harmonic transition-state theory on rev-vdW-DF2 predicts that HCOOH* → COOH* + H* on Cp-precovered Mo(321) (2.4 Cp/nm²) (A = 1.67 nm²) (remark: this method missed its lab check on clean surfaces' barriers; the layer has a lower arrangement that the search missed; the barrier may be far too high, as the path may not begin at the reactant's lowest pose; any barrier to entering the layer is left out) has a log10(s$_{r}$) at 300 °C, with s$_{r}$ the reactive sticking coefficient without blocking by the layer of 0.0.